First-principles data

At the PBEsol (partly with r2SCAN force constants) + T-matrix and Boltzmann transport level, the Gd$_{\mathrm{C}}$ defect in zinc blende SiC (off-centre Gd configuration, q = +3, n$_{def}$ = 1 × 10^20 cm^-3, phonon–electron scattering omitted) (remark: the same calculation in r2SCAN missed its lab check on dopants that give free carriers; the defect's scattering is probably a little low; may not be converged in the phonon mesh; from a small supercell, whose images affect the defect strongly) shows a reduction of the lattice thermal conductivity at 300 K of 77 % and an added thermal resistivity at 300 K of 6.9 m K/kW.
At the r2SCAN + T-matrix and Boltzmann transport level, the Te$_{\mathrm{C}}$ defect in cubic C in Fd$\bar{3}$m, no. 227 (1×10²⁰ defects per cm³ in the -1 charge state, 1 unpaired spin each, Te displaced from the lattice site, without phonon-carrier scattering) (remark: this method missed its lab check on dopants that give free carriers; leaves out scattering by the defect's spin or reorientation) shows a reduction of the lattice thermal conductivity at 300 K of 86 % and an added thermal resistivity at 300 K of 2.7 m K/kW.